DFT results

Crystal & System & Theory & Remark & Mo 3d5/2 XPS peak position on a Fermi-referenced binding-energy scale calibrated with one measured line [eV] & ΔE_B(Mo 3d5/2) relative to the substrate line [eV] \\
\hline
Mo(110), with half a layer of O in threefold hollows (2×1) & surface Mo atom (bonded to 2 O and 10 Mo, and to O of the adsorbate; 1.1 Å below the adsorbate-free surface's top heavy atom) beside reacted SiMe3(OEt) (split into C3H9Si (on O) and C2H5O (on Mo)), coverage 0.89 per nm² & RPBE ΔSCF on r2SCAN+rVV10 geometries & its lab check passed, but had no case like this; other products may be lower & 228.31 & 0.41 \\